Computed values

We ran r2SCAN, against HSE06's band edges on Sn at the In position in Cd1 In2 P4 Si1 in I-4 and found that its dopant donor level below the conduction-band bottom is 0.34 eV and its defect's deepest level, from the nearer band edge is 0.34 eV.
We ran a hydrogen-like model (on r2SCAN+rVV10's band mass) on Cl on S's site in Ag2TiS3 in Cmce (remark: a hydrogen-like estimate) and found that its dopant donor level below the conduction-band bottom is 0.01 eV and its defect's deepest level, from the nearer band edge is 0.01 eV.